First-principles data

[r2SCAN meta-GGA] Ni₃RhGe₂ (space group #26): Ni–Ge nearest-neighbor distance = 2.27 Å, Rh–Ge nearest-neighbor distance = 2.47 Å
[r2SCAN meta-GGA] Li₇N₂I (space group #160): Li–N nearest-neighbor distance = 1.96 Å, nearest-neighbour spacing d(Li–Li) = 2.06 Å, Li–I nearest-neighbor distance = 2.84 Å
[r2SCAN meta-GGA] CsIO₃ (space group #31): I–O nearest-neighbor distance = 1.81 Å, Cs–O nearest-neighbor distance = 3.23 Å
[r2SCAN meta-GGA] Cs3RbK2F6 (space group C2/m): K–F nearest-neighbor distance = 2.73 Å, Rb–F nearest-neighbor distance = 2.82 Å, Cs–F nearest-neighbor distance = 2.92 Å